Simulation summary

Q: What does r2SCAN+rVV10 give for In2FeTe3Se [P1]?
A: The ΔEf is -0.4 eV atom⁻¹.

Q: What does r2SCAN+rVV10 give for Ca2CdBiSb (calcium cadmium bismuth antimonide) [Cmc21]?
A: The ΔEf is -0.9 eV atom⁻¹.

Q: What does r2SCAN+rVV10 give for ZnK4P2S8 [P-1]?
A: The ΔEf is -1.0 eV atom⁻¹.

Task: estimate the r2SCAN+rVV10 result for SrRbGeCl5 [C2/c].
Answer: ΔEf -2.0 eV atom⁻¹

Q: What does r2SCAN+rVV10 give for RbLiRuCl6 (rubidium lithium ruthenium chloride) [P312]?
A: The ΔEf is -1.4 eV atom⁻¹.

Q: What does r²SCAN give for Hf2Co2PdAl5 [P4/mbm]?
A: The ΔEf is -0.5 eV atom⁻¹.

Task: estimate the r2SCAN+rVV10 result for C5H11N2O5P [P-1].
Answer: ΔEf -0.8 eV atom⁻¹

Q: What does r2SCAN+rVV10 give for C11H20Cl2GeN2 [Cc]?
A: The ΔEf is -0.2 eV atom⁻¹.

Q: What does r²SCAN give for MoFe3Pt4 [Pmma]?
A: The ΔEf is -0.3 eV atom⁻¹.

Q: What does r²SCAN give for Ca5Zn2Bi intermetallic [I4/mcm]?
A: The ΔEf is -0.5 eV atom⁻¹.

Q: What does r²SCAN give for CaMnP2 (calcium manganese phosphide) [Pnma]?
A: The ΔEf is -0.9 eV atom⁻¹.

Q: What does r2SCAN+rVV10 give for Rb2Ag2PuTe4 (rubidium silver plutonium telluride) [C2/m]?
A: The ΔEf is -0.9 eV atom⁻¹.

Q: What does r²SCAN give for ScZrIr6 intermetallic [P4/mmm]?
A: The ΔEf is -0.7 eV atom⁻¹.

Task: estimate the r²SCAN result for Ta3AsSe3 [P63/m].
Answer: ΔEf -0.8 eV atom⁻¹

Q: What does r²SCAN give for CaCuO2 (calcium copper oxide) [Cmmm]?
A: The ΔEf is -1.9 eV atom⁻¹.

Q: What does r²SCAN give for PtLaSiN [P4/nmm]?
A: The ΔEf is -1.4 eV atom⁻¹.